| Compound | Space group | System | Theory | Remark | Mean radial shift ⟨Δr⟩ of the defect's first neighbours (negative if inward) [Å] | Largest displacement of a host atom [Å] |
|---|---|---|---|---|---|---|
| Hf2IPSi2 | P4mm, no. 99 | neutral Hf vacancy (next to 4 P and 4 Si), 24-atom supercell | DFT-PBE | - | -0.078 | 0.169 |
| scandium nitride | I4/mmm, no. 139 | neutral N vacancy, (001)-oriented, in-plane biaxial strain of +1.6%, supercell size 32 atoms | DFT-PBEsol | - | 0.081 | 0.088 |
| NaSb2 | Fd-3m, no. 227 | neutral Na vacancy, 48-atom supercell | DFT (r2SCAN) | doubtful: the cell's symmetry or starting geometry may have kept it from a lower structure | -0.119 | 0.825 |
| MoSTe3W | P3m1, no. 156 | neutral Mo-on-S antisite defect, 24-atom supercell | rev-vdW-DF2 | - | -0.161 | 0.183 |
| Cu4P10Sn | R3m, no. 160 | neutral P vacancy (site 4 of 4), 30-atom supercell | DFT (r2SCAN) | - | -0.030 | 0.426 |
| Zr3NbC4 | R-3m | neutral C vacancy (next to 3 Nb and 3 Zr), 32-atom cell | DFT-PBEsol | - | 0.077 | 0.102 |
| BBe2F2O3Rb | R32, no. 155 | neutral Be vacancy, 36-atom supercell | DFT-PBE | - | 0.171 | 0.366 |
| BC2N | Pmm2, no. 25 | neutral C-on-B antisite defect, 32-atom supercell | DFT-PBEsol | - | -0.050 | 0.059 |
| Ge3Si5Ti4 | C2, no. 5 | neutral Ti vacancy (site 2 of 3), 36-atom supercell | DFT (r2SCAN) | - | -0.033 | 0.193 |
| Al3As3In2P2 | R3m, no. 160 | neutral In-on-As antisite defect (site 1 of 3), 30-atom supercell | DFT-PBEsol | - | 0.100 | 0.353 |
| ilmenite-type zinc metagermanate | R-3, no. 148 | neutral Ge vacancy, 40-atom supercell | DFT-PBEsol | - | 0.212 | 0.408 |
| zincblende gallium arsenide | - | neutral As-on-Ga antisite defect, 32-atom supercell | DFT-PBEsol | - | 0.120 | 0.120 |